| crystal | case | theory | remark | ⟨dM–N⟩ for μ_3-N at the negative polar surface [Å] | Bader charge averaged over N atoms bound to 3 cations on the face with negative polarization charge [e] | average M–(μ_3-NH) bond length at the P− surface [Å] | average Bader charge of NH coordinated to 3 cations on the negatively polarized surface [e] |
|---|---|---|---|---|---|---|---|
| 4-cation-layer free-standing (0001) slab of hexagonal wurtzite AlN (P63mc) | (2×2) cell, OH⁻(ads) on the (+) face, H⁺(ads) on the (−) face, 3 of each per 33 Å² | r2SCAN+rVV10 | not checked against measurements | 1.81 | -2.36 | 1.90 | -1.63 |